Computed values

a-InGaZnO4 (cooling rate 3 K/ps), O atom (bonded to 1 In and 2 Ga; to 2 In and 2 Ga without the defect; 1.80 Å from the defect) at interstitial H (charge -1; as a hydroxyl; nearest metals Ga at 2.4 Å, Ga at 2.4 Å, In at 2.6 Å, In at 2.7 Å and In at 2.9 Å) by r²SCAN (remark: such values missed their lab check; a learned potential made the glass; metals trap two of the electrons, and in HSE06 such forms are almost never as stable as charge +1) → ¹⁷O C_Q 3.30 MHz, asymmetry η_Q of the quadrupole coupling tensor 0.66
indium gallium oxide (amorphous, 1 In per 1 Ga), O atom (bonded to 3 In; 2.98 Å from the defect) at interstitial H (charge -1; as a hydroxyl; nearest metals Ga at 2.5 Å, In at 2.6 Å, In at 2.8 Å, In at 2.9 Å and In at 3.0 Å) by HSE06 on r²SCAN geometries (remark: such values missed their lab check; a learned potential made the glass; metals trap two of the electrons, and in HSE06 such forms are almost never as stable as charge +1; includes a lasting rearrangement of the glass) → ¹⁷O C_Q 3.63 MHz
HfO2 (space group P4_2/nmc, #137), Al_Hf defect by r²SCAN with HSE06 band edges (remark: such peaks were too low in GaN; this method missed its lab check on levels) → peak emission energy E_em for electron capture at charge 0 (if radiative) 3.52 eV
Mo3Al (space group Pm-3n), (110) surface, outer planes as cut: Mo2/Al2/Mo2/Mo2 at depths of 0.0/0.9/1.8/2.6 Å by rev-vdW-DF2 (remark: not checked against measurements) → surface energy (at mid-range chemical potentials) 2.91 J m-2, surface energy (Al-poor limit) 2.96 J m-2, surface energy (Al-rich limit) 2.87 J m-2
SiO2 on strained Si0.75Ge0.25(001), lattice-matched in-plane to Si, Si dangling bond (backed by two Si and one Ge, a model of the Pb1 centre) near the interface, 1.0 Å into the Si0.75Ge0.25 from interface 1 by TASK (remark: one site in one model; the same calculation in HSE06 failed its lab check on Si and SiC) → 0/-1 CTL relative to the Si0.75Ge0.25 VBM 0.63 eV
α-cristobalite SiO2(101) with OSiMe3 and OH coverages of 2.4 and 2.4 nm⁻², Al atom (bonded to O and 2 C, and to O of the surface) of intact adsorbed AlMe2(OiPr), coverage 0.61 per nm² by PBEsol ΔSCF on r²SCAN+rVV10 geometries (remark: not checked against measurements; one of several forms of this termination) → Al 2p3/2 CLS (ref. Al bonded to O and 2 C in gas-phase DMAI) -1.95 eV
an isolated pair of neutral H and Sn atoms, lowest electronic state found, the interaction energy over the bare nuclei's repulsion by scalar-relativistic r²SCAN (remark: not checked against measurements) → screening function Φ(R = 0.05 Å) 0.649, screening function Φ(R = 0.07 Å) 0.568, screening function Φ(R = 0.1 Å) 0.471, screening function Φ(R = 0.125 Å) 0.407, screening function Φ(R = 0.15 Å) 0.356, screening function Φ(R = 0.2 Å) 0.282
gallium zinc oxide (amorphous, 2 Ga per 1 Zn), Ga atom (bonded to 5 O at 1.87 to 2.07 Å), defect-free, quenched sample 1 by HSE06 on r²SCAN geometries (remark: such values missed their lab check; a learned potential made the glass) → ⁷¹Ga quadrupole coupling C_Q (eQV_zz/h) -9.6 MHz
Al_6/O-TiN(111) (full O layer on the next N sites), lowest heaped or upright form by r²SCAN+rVV10 (remark: an idealized termination) → shortest Al-Al bond length in the cluster 2.60 Å, nearest-neighbour distance to surface O 1.84 Å, total Bader charge of the cluster 6.42 e, Hirshfeld net spin population N↑ − N↓ of the cluster 0.7 Bohr magnetons, cluster–substrate binding energy excluding the relaxation of the detached cluster (positive = bound) 11.27 eV
TiN(001)/a-HfO2/TiN(001) (+5.2 O/nm²), O atom (bonded to 3 Hf at 2.08 to 2.21 Å; 2.0 Å from the defect's centre; 5.0 Å into the amorphous HfO2 from the electrode's outer plane) at an O vacancy (4.2 Å into the amorphous HfO2 from the electrode's outer plane) in a stack by r²SCAN ΔSCF (remark: atoms' shifts narrowly missed their lab check; one small model of the interface; the stack has a lower, rebuilt form; includes a wider rearrangement of the stack; the shift's zero is unsure by a few tenths of an eV) → O 1s XPS chemical shift from the mean binding energy 3–5.5 Å from the metal electrode in defect-free amorphous HfO2 0.12 eV
bare ruthenium(0001), H2 adsorbed on a full inhibitor layer of butanal (bound by butanal → C4H7O* + ½ H2; 3.8 per nm²), 1.57 nm² cell, gas at 10 Pa by transition-state theory on rev-vdW-DF2//r²SCAN+rVV10 (remark: r2SCAN+rVV10 missed its lab check on layers' densities and losses; includes a rearrangement of the surface; the adsorbed molecule has a nearly broken bond) → log10 θ_mol,eq (fractional, non-reactive) at 250 °C -9.0
a-Ta2O5 (4.7 OH/nm²), reaction O-[C5H13O2Si]* + Ru(EtCp)2 → O-Ru(EtCp)* + [C5H13O2Si]EtCp (Ru(EtCp)2 = bis(ethylcyclopentadienyl)ruthenium) at a full inhibitor layer of trimethoxy(propyl)silane (bound by Si(nPr)(OMe)3 + H* → SiC5H13O2* + CH4O; 1.6 per nm²), 1.27 nm² cell by r²SCAN+rVV10 (remark: not checked against measurements; one patch of a glass that a learned potential made; the slab has a lower form) → energy of the separated products relative to the separated reactants 4.27 eV